[PBEsol] ordered In₀.₅Ga₀.₅Se₀.₅Te₀.₅, neutral Se-on-Te antisite (Se(Te)) in a sheet, supercell size: 36 atoms (remark: doubtful): electron affinity χ = 4.5 eV
[PBE] ordered ZnS₀.₂₅Se₀.₂₅Te₀.₅(010) surface (Cm), t_film = 6.3 Å: electron affinity χ = 3.6 eV
[PBE] TiInAs₂(112̄0) surface (P3m1), t_film = 6.3 Å: electron affinity χ = 4.8 eV
[HSE06] AgCuI2 (P3m1), (11-20) surface, 10.8 Å film: electron affinity χ = 3.2 eV
[HSE06@PBE] ordered Ga₀.₇₅Al₀.₂₅N(010) surface (Cm), t_film = 6.3 Å: electron affinity χ = 3.2 eV
[HSE06@PBE] BiSb3SeTe5 (Cm), sheet, 1 layer: electron affinity χ = 4.1 eV
[HSE06@PBE] BaTeS₂(100) surface (P4̄2₁m), t_film = 14.4 Å: electron affinity χ = 3.7 eV
[r2SCAN] Nb₂S₅(100) surface (C2), t_film = 15.6 Å: electron affinity χ = 5.7 eV